First-principles data

crystal, space group, system, functional, remark, result
NdTlP2S7(010) surface, P21/c, "outermost layer S, subsurface TlS", r²SCAN+rVV10, -, Δz of surface S (positive away from the slab center) 0.12 Å
defect chalcopyrite zinc gallium sulfide, -, fluorine-for-sulfur substitution (F_S), r²SCAN with HSE06 band edges, -, transition level (1+/1−) above E_v 2.35 eV; transition level (1+/1−) below E_c 1.19 eV
Ni2FeO4 (nickel iron oxide), Fd-3m, "(111) facet, outermost layer 2 O (out of 3 O), subsurface Fe", r²SCAN, -, electron work function 5.59 eV
α-gallium orthophosphate, P3121, zinc-for-gallium substitution (Zn_Ga), r²SCAN with HSE06 band edges, further charges may be stable, free-to-bound emission linewidth at room temperature (electron capture in charge state 0) 0.85 eV
Zr4N3 (zirconium nitride), I4/mmm, "(101) facet, outermost layer half a layer of Zr, subsurface ZrN", r²SCAN, -, γ_surf 2.25 J/m²
BaIrO5 (barium iridium oxide), P-1, "neutral oxygen vacancy (V_O), 2i site at (0.18, 0.71, 0.15), O-rich conditions", r²SCAN, -, formation energy before relaxation 1.62 eV; change in total magnetization 0.0 Bohr magnetons
Ta2CrB2 (tantalum chromium boride), P4/mbm, "(110) facet, outermost layer B, subsurface Ta2B2", r²SCAN, -, electron work function 4.98 eV
UIClF, R3m, -, r²SCAN+rVV10, -, energy of exfoliation 12.5 meV/Å²; E_exf per atom 48 meV/atom; ΔV_vac across the monolayer 0.13 eV
intermetallic Y4PtGa3(011) surface, Imm2, "outermost layer Y, subsurface Pt and, on the other side, outermost layer Y, subsurface Ga and Y", r²SCAN, -, surface energy γ̄ (mean of top and bottom surfaces) 1.46 J/m²; tensile surface stress averaged over both faces and all in-plane directions 0.3 N/m
Ca4NiO6 (calcium nickel oxide), R-3c, oxygen self-interstitial (O_i), HSE, -, double donor level (2+/1+) above E_v 0.28 eV; double donor level (2+/1+) below E_c 2.76 eV; donor level (1+/0) above E_v 0.39 eV; donor level (1+/0) below E_c 2.65 eV
Rh5Mg2GeB2, P4/mbm, "interstitial rhodium diffusion, path: the easiest that leads in all three directions", r²SCAN on a learned potential's paths, -, E_m (3D) 1.77 eV
KCu2NbSe4, Ama2, Ba on K's site, HSE, further charges may be stable, donor level (1+/0) above E_v 2.06 eV; donor level (1+/0) below E_c 0.16 eV
Nd(NH2SO3)3·2H2O(010) surface, P-1, "outermost layer 3 H, subsurface NH2O, O, N, O, H, HSO, O, S, O and NHSO", r²SCAN+rVV10, 4f levels left out, E_cleav 32.0 meV/Å²; E − E_VBM of occupied surface states 0.19 eV; empty surface state depth below E_C 0.16 eV; half the trace of the surface stress tensor (tensile positive) 0.1 N/m
CaLu2O4 (calcium lutetium oxide), Pnma, "neutral calcium vacancy (V_Ca), Ca-rich limit", r²SCAN, -, formation energy before relaxation 10.03 eV; change in total magnetization 0.0 Bohr magnetons
Ho2SbO2(101) surface, I4/mmm, "outermost layer half a layer of Sb, subsurface O", r²SCAN, -, half the trace of the surface stress tensor (tensile positive) 0.8 N/m
CaGaO4B, Ccc2, silicon-for-gallium substitution (Si_Ga), r²SCAN with HSE06 band edges, -, no. of unpaired electrons for defect charge +1 0.00; no. of unpaired electrons for defect charge 0 1; no. of unpaired electrons for defect charge -1 0.00
TiZrCa2Si2O10, P-1, lithium-for-calcium substitution (Li_Ca), r²SCAN with HSE06 band edges, further charges may be stable, free-to-bound emission linewidth at room temperature (electron capture in charge state 0) 0.79 eV
Nb4B3C2(001) surface, Cmcm, "outermost layer Nb4B3C2, subsurface Nb4B3C2", r²SCAN, -, Δz of surface B (positive away from the slab center) -0.07 Å; Δz of surface C (positive away from the slab center) -0.05 Å
ZnBe3O4 (zinc beryllium oxide), I-42m, "(110) facet, outermost layer ZnBeO2, subsurface O, from the bulk band edges", r²SCAN, -, VBM depth below vacuum 6.22 eV
Bi2ErO4Cl, P4/mmm, "bismuth antisite on the erbium site (Bi_Er), growth conditions most conducive to defect formation", r²SCAN with HSE06 band edges, further charges may be stable, "formation energy (charge +2, Fermi level at VBM) -1.57 eV; formation energy (charge +1, Fermi level at VBM) -0.85 eV; formation energy (charge 0, Fermi level at VBM) -0.04 eV"
YNbxTa1−xO4 (x = 0.9), C2/c, randomly mixed alloy, r²SCAN, -, ΔE_mix 0.1 meV/atom; regular-solution interaction parameter 0.008 eV per shared site; ρ 5.73 g/cm3; volume in excess of the Vegard's law prediction 0.0 %
CaLaMg, P4/nmm, "(101) surface, ending in half a plane of Mg over CaLa", r²SCAN, -, γ_surf 0.70 J/m²
Sn2GeF8(100) surface, C2/m, "outermost layer Sn, subsurface 3 F, from the bulk band edges", r²SCAN+rVV10, -, VBM depth below vacuum 6.74 eV
Cd4SeS3, Pmn21, sulfur self-interstitial (S_i), r²SCAN+rVV10 with HSE06 band edges, -, no. of unpaired electrons for defect charge +2 0.00; no. of unpaired electrons for defect charge +1 1; no. of unpaired electrons for defect charge 0 0.00